At the r²SCAN+U level, beta-MnO2 in P42/mnm shows an E_f of -1.84 eV atom⁻¹. In experiments on it, the formation enthalpy is -520 kJ/mol (β, 298.15 K).
According to r²SCAN, orthorhombic HfGe in Cmcm has an E_f of -0.67 eV atom⁻¹.